Calculated properties

When orthorhombic TaPd2 (100) (Immm) (5.7 Å film) is calculated with HISS+SOC, the density of states within about 0.2 eV of the Fermi level is 0.738 states/eV per atom.
When the (100) surface of LaTaGe (P4/nmm) (10.1 Å film) is calculated with HSEsol, the density of states within about 0.2 eV of the Fermi level is 0.690 states/eV per atom.
When hexagonal HfZr2 (10-11) (P6/mmm) (10.0 Å film) is calculated with DFT (r2SCAN), the density of states within about 0.2 eV of the Fermi level is 1.298 states/eV per atom.
When rhombohedral Ir2CoPt (11-20) (R3m) (8.1 Å film) is calculated with DFT-PBEsol, the density of states within about 0.2 eV of the Fermi level is 1.367 states/eV per atom, the spin polarisation near the Fermi level is -13.95 % and the largest spin moment on one atom is 1.944 μB.
We ran r2SCAN+SOC on Zr3Au2Zn4 (C2/m) and found that its density of states within about 0.2 eV of the Fermi level is 0.625 states/eV per atom.
We ran hybrid DFT (HSE06) on tetragonal Zr6MoRh (100) (I4/mmm) (9.3 Å film) and found that its density of states within about 0.2 eV of the Fermi level is 0.861 states/eV per atom.
We ran HSEsol on rhombohedral Sr2NiGe (11-20) (R3m) (6.3 Å film) and found that its density of states within about 0.2 eV of the Fermi level is 0.700 states/eV per atom.
When trigonal Pd2AgSn2 (10-10) (P-3m1) (3.9 Å film) is calculated with MS-B86bl, the density of states within about 0.2 eV of the Fermi level is 0.506 states/eV per atom.
When trigonal In3Sb2 (10-10) (P-3m1) (4.2 Å film) is calculated with r2SCAN+SOC (remark: doubtful), the density of states within about 0.2 eV of the Fermi level is 0.635 states/eV per atom.
When YAg2In (Fm-3m) is calculated with DFT (LDA), the density of states within about 0.2 eV of the Fermi level is 0.359 states/eV per atom and the mean Fermi velocity is 7.319 10⁵ m/s.
When hexagonal Mn4AlSnC2 (P-6m2) is calculated with DFT (LDA) (remark: not the ground state), the density of states within about 0.2 eV of the Fermi level is 0.583 states/eV per atom, the spin polarisation near the Fermi level is -21.99 % and the largest spin moment on one atom is 2.166 μB.
When tetragonal TiPt2Al (110) (P4/mmm) (4.0 Å film) is calculated with MS-B86bl, the density of states within about 0.2 eV of the Fermi level is 0.729 states/eV per atom.
We ran rVV10 on a 2D form of monoclinic Hf4SnSe9Te (Cm) (2 layers) and found that its density of states within about 0.2 eV of the Fermi level is 0.182 states/eV per atom.
We ran DFT-PBEsol on orthorhombic Fe3Ni2 (100) (Pmna) (8.0 Å film) and found that its density of states within about 0.2 eV of the Fermi level is 1.079 states/eV per atom, its spin polarisation near the Fermi level is -55.04 % and its largest spin moment on one atom is 2.724 μB.
When tetragonal MgVGe (P4/nmm) is calculated with TASK, the density of states within about 0.2 eV of the Fermi level is 0.491 states/eV per atom.
When the (11-20) surface of Ta2Nb2C3 (R-3m) (7.8 Å film) is calculated with DFT-PBEsol, the density of states within about 0.2 eV of the Fermi level is 0.593 states/eV per atom.
When tetragonal NbGeAs (P4/nmm) is calculated with MS0, the density of states within about 0.2 eV of the Fermi level is 0.283 states/eV per atom.
We ran r2SCAN+SOC on cubic Ag3Te (Pm-3m) and found that its density of states within about 0.2 eV of the Fermi level is 0.205 states/eV per atom and its mean Fermi velocity is 10.45 10⁵ m/s.
When triclinic MnIr2Ni6 (100) (P-1) (8.6 Å film) is calculated with hybrid DFT (HSE06) (remark: not the ground state), the density of states within about 0.2 eV of the Fermi level is 0.316 states/eV per atom, the spin polarisation near the Fermi level is -19.45 % and the largest spin moment on one atom is 4.067 μB.
When tetragonal V3PdCu (110) (I4mm) (8.5 Å film) is calculated with optPBE-vdW, the density of states within about 0.2 eV of the Fermi level is 1.039 states/eV per atom.
We ran vdW-DF2 on L21 TiCo2Si (110) (8.0 Å film) and found that its density of states within about 0.2 eV of the Fermi level is 0.719 states/eV per atom, its spin polarisation near the Fermi level is 2.89 % and its largest spin moment on one atom is 0.583 μB.
We ran HISS on tetragonal Ta5Mo (110) (P4/mmm) (6.9 Å film) and found that its density of states within about 0.2 eV of the Fermi level is 0.884 states/eV per atom.
When a 2D form of rhombohedral SbSe2 (R-3m) (2 layers) is calculated with rVV10, the density of states within about 0.2 eV of the Fermi level is 0.728 states/eV per atom.
When tetragonal PrCoGe3 (100) (I4mm) (4.2 Å film) is calculated with PBEsol+SOC (remark: doubtful), the density of states within about 0.2 eV of the Fermi level is 1.815 states/eV per atom, the largest spin moment on one atom is 1.946 μB and the largest orbital moment on one atom, in size is 1.486 μB.
We ran DFT-PBEsol on a (10-10) thin film of Sc3IrGa2Al3 (about 12 Å thick (on the ordered crystal's own axes)) and found that its density of states within about 0.2 eV of the Fermi level is 0.672 states/eV per atom.
When cubic Bi2Pd (110) (Fm-3m) (11.9 Å film) is calculated with r2SCAN+SOC, the density of states within about 0.2 eV of the Fermi level is 0.350 states/eV per atom.
We ran rMS-RPBEl on orthorhombic NpPt (Cmcm) and found that its density of states within about 0.2 eV of the Fermi level is 3.702 states/eV per atom, its mean Fermi velocity is 1.058 10⁵ m/s, its spin polarisation near the Fermi level is 84.52 % and its largest spin moment on one atom is 3.690 μB.
We ran SCAN+rVV10 on rhombohedral ZrInSeS (R3m) and found that its density of states within about 0.2 eV of the Fermi level is 0.470 states/eV per atom and its mean Fermi velocity is 4.585 10⁵ m/s.
When hexagonal CrIr (11-20) (P-6m2) (6.6 Å film) is calculated with TM, the density of states within about 0.2 eV of the Fermi level is 1.090 states/eV per atom.
When tetragonal YNi2Zn4 (101) (I4/mmm) (11.7 Å film) is calculated with DFT (r2SCAN), the density of states within about 0.2 eV of the Fermi level is 0.583 states/eV per atom.
When the (110) surface of Y2IrIn (P4/mmm) (4.9 Å film) is calculated with HISS, the density of states within about 0.2 eV of the Fermi level is 0.485 states/eV per atom.
We ran DFT (r2SCAN) on orthorhombic FeCo4Pt5 (110) (Pmmm) (4.3 Å film) and found that its density of states within about 0.2 eV of the Fermi level is 0.665 states/eV per atom and its largest spin moment on one atom is 3.487 μB.